First-principles data

Within r2SCAN, 119Sn Mössbauer spectroscopy of Ag-Ga-Sn compound Ag5GaSn in C2/c is found to have a Sn IS vs. CaSnO3 or SnO2 of 2.18 mm/s, a Mössbauer quadrupole splitting of tin of -1.04 mm/s, an EFG Vzz (Sn) of 12.1 ×10²¹ V/m² and a η of the EFG at Sn of 0.49. Within r²SCAN+rVV10 shifted to the HSE06 gap, Rb2TbTmTe4 (rubidium terbium thulium telluride) in P2/m (remark: 4f levels left out) is found to have a theoretical excess of the optical onset over the energy gap of 0.93 eV, an E_onset (direct absorption, α = 10/μm) of 2.95 eV, a coefficient of direct absorption for 589 nm light of 0.033 per μm and an ideal solar conversion efficiency of a 0.5 micron thick PV cell without phonon-assisted absorption of 5.5 %. Within r2SCAN, NH4PdCl3 in P-4m2 is found to have a splitting between the top valence band and the next same-spin band of 0.01 eV. Rb2NaNpSe4 (rubidium sodium neptunium selenide) in P2/m was studied in r²SCAN+rVV10 shifted to the HSE06 gap, where its theoretical excess of the optical onset over the energy gap equals 0.17 eV, its E_onset (direct absorption, α = 10/μm) equals 1.32 eV, its coefficient of direct absorption for 589 nm light equals 11 per μm and its ideal solar conversion efficiency of a 0.5 micron thick PV cell without phonon-assisted absorption equals 25.0 %. YPdSi (yttrium palladium silicide) in Pmmn was studied in r2SCAN, where its bulk modulus K equals 118 GPa. the La-Ag-Au compound La2Ag3Au in Pmm2 was studied in r2SCAN, where its imaginary part of the interband dielectric function at 3 eV equals 5.1 and its imaginary part of the interband dielectric function at 5 eV equals 6.1. Experiment gives TlBiS2 (R-3m) a band gap of 0.4 eV. Within HSE06, thallium bismuth disulfide (TlBiS2) in R-3m is found to have a theoretical energy gap of 0.8 eV. Pd5TeSe8 in Cm was studied in r2SCAN, where its (ρλ)_max (worst transport axis) equals 64.6 ×10⁻¹⁶ Ω m². SrGe2P2 in P42mc was studied in r2SCAN, where its mh* (ab plane) equals 0.35 m0 and its mh* along c equals 0.37 m0. ScAu6Si2 (scandium gold silicide) in P4/mmm was studied in r2SCAN, where its shear modulus G equals 20.3 GPa, its E equals 58.1 GPa, its Poisson ratio equals 0.43, its ρ_calc equals 13.5 g cm⁻³, its bulk modulus equals 134 GPa and its universal anisotropy index (5G_V/GR + KV/KR − 6) equals 0.45. Within r2SCAN, YMn2Si (yttrium manganese silicide) in R3m is found to have a highest spin moment in any atom-centred sphere of 3.35 μ_B. Ta4GeB3 in P63/mmc was studied in r2SCAN, where its heat of formation equals -0.6 eV atom⁻¹.